Simulation summary

At the optB86b-vdW on r2SCAN geometries level, diffusion of interstitial Re in hexagonal Pd2Si (P-62m) (remark: not checked against measurements) shows a relative energy of the true interstitial configuration, referenced to the most stable configuration with the atom on a host site of 0.06 eV.